With PBE0@PBE, we obtain for GeSi₂N₄ (Pm) ((001) plane strained biaxially by +1.6%, remaining dimensions unchanged) a calculated min. direct gap of 5.592 eV. With DFT-PBE, we obtain for MgAgP (Pnma) ((001)-plane biaxial strain: +3%) a longest P bond length in the first coordination shell of 3.099 Å and an out-of-plane strain ε_⊥ for the (001) orientation of -2.971 %.